Sc-Ga-Sn compound Sc2GaSn [P21/m] by r2SCAN meta-GGA => elastic tensor component C44 74.2 GPa, elastic tensor component C55 46.9 GPa, elastic tensor component C66 38.6 GPa, elastic tensor component C15 -19.8 GPa, elastic tensor component C25 10.1 GPa, elastic tensor component C35 1.0 GPa
ScPd2Si2 [I4/mmm] by r2SCAN meta-GGA => absolute value of the nuclear quadrupole coupling constant of palladium 25.9 MHz, highest nuclear quadrupole resonance frequency of palladium 7.78 MHz, electric field gradient (EFG) Vzz at silicon nuclei -0.48 ×10²¹ V/m², EFG asymmetry parameter η at the Si site 0.00
barium aluminum selenide BaAl4Se7 [Pc] by r2SCAN + SOC => r2SCAN Eg w/ SOC 2.91 eV
nickel palladium platinum germanide Ni2PdPtGe2 [P4mm] by r2SCAN meta-GGA => Bader partial charge averaged over Ni sites -0.03 e, Bader partial charge averaged over Pd sites -0.14 e, Bader partial charge averaged over Pt sites -0.51 e, Bader partial charge averaged over Ge sites 0.36 e
calcium-ferrite-type CaCo2O4 by r2SCAN+U => elastic tensor component C44 154 GPa, elastic tensor component C55 116 GPa, elastic tensor component C66 122 GPa
Ca2SiO3Cl2 [I4/m] by r2SCAN meta-GGA => electron effective mass m* 0.50 mₑ
Rh-Pt-Cu compound Rh5Pt6Cu [Immm] by r2SCAN meta-GGA => electronic DOS at the Fermi energy 1.33 per eV per atom
rubidium thallium lead chloride Rb2Tl2PbCl6 [C2/m] by r2SCAN + SOC => r2SCAN Eg w/ SOC 3.16 eV